DFT results

We ran RPA@r²SCAN on delta′-NbN (P6_3/mmc, No. 194) (at 1.5 GPa, started as NiAs type) and found that its ΔH relative to P63/mmc is -31.11 meV atom⁻¹.
We ran PBEsol on Cd3Zn3S2Te4 (P3m1, No. 156) and found that its Voigt–Reuss–Hill shear modulus is 17.18 GPa, its E_Hill is 46.21 GPa, its elastic stiffness coefficient c11 is 70.77 GPa, its elastic stiffness coefficient c12 is 38.79 GPa, its elastic stiffness coefficient c13 is 33.84 GPa and its elastic stiffness coefficient c33 is 94.90 GPa.
We ran WC on RhAgPtAl5 (P3m1, No. 156) (remark: doubtful: it includes the strain energy of another functional's geometry) and found that its formation energy is -0.52 eV per atom.
We ran r2SCAN on ordered CdSe0.125Te0.875 (Pmm2, No. 25) (on the lattice of Hg8SeTe7) and found that its effective mass of electrons is 0.09 m0.